We ran revPBE+D3(BJ)-ATM on ScSbO4 (space group I-4) (remark: doubtful) and found that its m_h* (harmonic average over directions) is 6.081 m_e.
We ran MACE-MPA-0 (machine-learned potential) on tetragonal KBiRu₂O₆ (space group P4/mmm, No. 123) and found that its Voigt–Reuss–Hill shear modulus is 56.96 GPa, its E_Hill is 152.8 GPa, its second-order elastic constant C11 is 210.1 GPa, its second-order elastic constant C12 is 102.8 GPa, its second-order elastic constant C13 is 141.1 GPa and its second-order elastic constant C33 is 301.5 GPa.
We ran GFN1-xTB (tight binding) on rock salt TiC (space group Fm-3m, No. 225) (-0.75% isotropic strain within the (001) plane) and found that its softest optical mode frequency at q = 0 (negative if unstable) is 361.1 cm⁻¹.
When rhombohedral YNbCS (space group R3m, No. 160) is calculated with PET-OMat-S (machine-learned potential), the volume is 16 Å³ per atom.